When Sn at the Σ9 (114)[1-10] symmetric tilt grain boundary in fcc Ir (one solute atom per 1.25 nm²) is calculated with RPBE (remark: the same calculation in r2SCAN missed its lab check), the min E_seg vs. substitutional solute in bulk Ir (E_seg < 0: segregation favored) is -1.15 eV.